DFT results

Si$_{3}$Ge (P-4m2) doped with titanium to 7.5×10²⁰ cm⁻³ (2.08% of the silicon sites) (ordered alloy, periodic array of neutral dopants, site beside 2 Si and 2 Ge, at the undoped r2SCAN lattice, no spin-orbit coupling) was studied in r2SCAN (remark: not checked against measurements), where its centre of the Ti d level in the conduction band measured from the top of the valence band equals 1.24 eV, its lower edge of the resonant Ti d level in the CB with respect to the VBM equals 0.73 eV, its maximum energy of the Ti d band within the conduction band (VBM = 0) equals 2.34 eV, its proportion of states occupied in the conduction-band Ti d level equals 0.0 % and its Ti character of the Ti d level in the conduction band equals 54 %.
Within LAK on r²SCAN geometries, heavily Ti-doped 4H-SiC (P6_3mc) with 6.25% substitution on the Si sublattice (3.0×10²¹ cm⁻³) (neutral dopant in a periodic supercell, quasi-cubic site with 4 C neighbors, undoped r2SCAN lattice parameters, 3m site symmetry, without SOC) (remark: not checked against measurements; another form is close in energy, and other methods may prefer it) is found to have a centre of the Ti d level in the conduction band measured from the top of the valence band of 3.74 eV, a lower edge of the resonant Ti d level in the CB with respect to the VBM of 2.95 eV, a maximum energy of the Ti d band within the conduction band (VBM = 0) of 5.79 eV, a proportion of states occupied in the conduction-band Ti d level of 0.0 % and a Ti character of the Ti d level in the conduction band of 65 %.